Computed values

Au3AgCu2 in P4/mmm
functional: LDA
volume: 14.7 Å³ per atom